Simulation summary

Formula; Symmetry; System; Theory; Result
WV2S2Se4; Cm; on the lattice of WMo2S2Se4; r2SCAN+D3(BJ); density of states within about 0.2 eV of the Fermi level 0.428 states/eV per atom
Fe5Ge; P-3m1; no spin; mBEEF; "density of states within about 0.2 eV of the Fermi level 1.744 states/eV per atom; energy relative to the ferromagnetic start 798.5 meV per Fe atom"
BaMoSe3; P6_3/mmc; at 4 GPa; DFT (LDA); "density of states within about 0.2 eV of the Fermi level 0.464 states/eV per atom; spin polarisation near the Fermi level 59.39 %; largest spin moment on one atom 1.294 μB"
Sn2In2Te5; P-3m1; -; LAK; density of states within about 0.2 eV of the Fermi level 0.170 states/eV per atom
PbCu3S2Se2; Fmm2; -; DFT-r2SCAN; density of states within about 0.2 eV of the Fermi level 0.527 states/eV per atom
Hf5Ir4Pd; P4/mmm; -; optPBE-vdW; density of states within about 0.2 eV of the Fermi level 0.829 states/eV per atom
fluorite-type PtSn2; -; -0.75% biaxial strain in the (111) plane; DFT-HSE06; "density of states within about 0.2 eV of the Fermi level 0.272 states/eV per atom; mean Fermi velocity 10.47 10⁵ m/s; energy relative to the unstrained cell 1.249 meV/atom; mean in-plane stress, positive in tension -1.115 GPa"
TiPt2Al; P4/mmm; on the lattice of TiCu2Al; DFT-r2SCAN; "density of states within about 0.2 eV of the Fermi level 0.744 states/eV per atom; mean Fermi velocity 3.912 10⁵ m/s"
TiIr2Al; Fm-3m; -; DFT (LDA); "density of states within about 0.2 eV of the Fermi level 1.250 states/eV per atom; mean Fermi velocity 2.077 10⁵ m/s"
Ca2Ir2Al; Immm; -; vdW-DF-C09; density of states within about 0.2 eV of the Fermi level 0.431 states/eV per atom
Ba2LaCoO6; Fm-3m; +2% biaxial strain in the (001) plane; vdW-DF2; "density of states within about 0.2 eV of the Fermi level 0.575 states/eV per atom; spin polarisation near the Fermi level -99.58 %; largest spin moment on one atom 1.290 μB"
CuNi2AuIn2; Cmmm; -; TPSS; density of states within about 0.2 eV of the Fermi level 0.508 states/eV per atom